Calculated properties

a-SiO₂ (4.1 OH/nm²), etch step (*O)3SiF + ClF3(g) → (*O)2SiF2 + *OClF2 (ClF3 breaking the Si-O back bond), Si site with initial bond lengths Si-F 1.59 Å and Si-O 1.60, 1.61, 1.63 Å, breaking the 1.63 Å bond, 1.45 nm² cell; HSE06-D3(BJ)//r2SCAN+rVV10 (remark: one patch of a glass that a learned potential made; one site of one small amorphous model; the reference surface relaxed to a lower form; the surface is metastable, as it has a lower form); calculated thin-slab bandgap (before the etch step, surface states included): 7.55 eV; E_HOMO − E_vac of the slab before reaction: -9.38 eV; lowest unoccupied level of the slab relative to the vacuum level before reaction: -1.84 eV; calculated bandgap of the thin slab with surface states in the adsorbed-product configuration: 4.71 eV